Computed values

[HSE06 on r²SCAN geometries] a-InGaZnO4 at a low density of 4.75 g/cm³, O atom (bonded to 2 In and 1 Ga at 1.81 to 2.31 Å), defect-free, melt-quenched sample 6 (remark: such values missed their lab check; a learned potential made the glass): ¹⁷O quadrupole coupling C_Q (eQV_zz/h) = -4.47 MHz